DFT results

Crystal	Case	Method	Remark	Result
α-cristobalite SiO2(101) with a single-silanol surface concentration of 4.9 × 10¹⁴ cm⁻²	reaction Zn-O-H* + SiH3(NiPr2) → Zn-O-SiH3* + HNiPr2 (next cycle's ligand exchange; following O-H* + ZnMe2 → O-ZnMe* + CH4 and then O-ZnMe* + H2O → O-Zn(OH)* + CH4; the grafted Zn is bonded to one O and one OH of the surface), cell area 1.63 nm²	r²SCAN+rVV10	the reference surface relaxed to a lower form	length of the new Si-O bond in the product 1.69 Å
β-Si3N4(0001) slab capped with 6.0 OH/nm² and 6.0 NH/nm²	etch step (*N)2(*NH)Si(OH) + H2O(g) → (*N)(*NH)Si(OH)2 + *NH (H2O breaking the Si-N back bond (to *N), with a neighbouring group of the surface as the proton's relay), cell area 1.50 nm²	r²SCAN+rVV10	the surface is metastable, as it has a lower form	length of the new Si-O bond in the product 1.65 Å; length of the new O-H bond in the product 0.96 Å; length of the new N-H bond in the product 1.01 Å